With hybrid DFT (HSE06), we obtain for an AsFSrZn(100) slab [P4/nmm, no. 129] (outermost layer AsFSrZn, subsurface AsFSrZn, from the bulk band edges) an EA of 2.40 eV.

With r2SCAN with HSE06 band edges, we obtain for F on Se's site in BaB2Se6 [Cmce] (site 16g at 0.21 0.19 0.59) a 0–0 transition energy for electron capture starting from charge state 0 of 1.87 eV, an E_rel (e⁻ capture at q = 0) of 0.81 eV, a ⟨ħω⟩ (e⁻ capture, initial q = 0) of 31 meV, a classical electron capture barrier ΔEb (initial charge 0) of 0.34 eV, a photoluminescence peak energy for radiative recombination of a conduction-band electron with the defect in charge state 0 of 1.05 eV and a free-to-bound emission linewidth at 300 K (electron capture in charge state 0) of 0.51 eV.